At the r2SCAN meta-GGA level, CsVO<sub>3</sub> [Pbcm, no. 57] shows a D<sub>calc</sub> of 3.97 g/cm3, an energy relative to the most stable decomposition products of -24 meV/atom and an atomization energy per atom of 5.33 eV atom⁻¹.

At the r²SCAN+U+rVV10 level, Mn2NCl [P-3m1] shows a D<sub>calc</sub> of 3.90 g/cm3 and a density of states at the Fermi energy of 0.036 per eV per atom.

At the DFT (PBE) level, Li<sub>3</sub>Si [P6<sub>3</sub>/mmc, no. 194] shows a D<sub>calc</sub> of 1.22 g/cm3, an energy relative to the most stable decomposition products of 114 meV/atom, an atomization energy per atom of 2.49 eV atom⁻¹ and a density of states at the Fermi energy of 0.51 per eV per atom.

According to DFT (PBE), TmPd3In2 [P-3m1] has a D<sub>calc</sub> of 10.59 g/cm3 and a density of states at the Fermi energy of 0.44 per eV per atom.